SrMgSbF [P4/nmm], Sr vacancy / r²SCAN with HSE06 band edges / transition level above valence band (0/-1): 0.03 eV / transition level below conduction band (0/-1): 1.65 eV / transition level above valence band (-1/-2): 0.13 eV / transition level below conduction band (-1/-2): 1.56 eV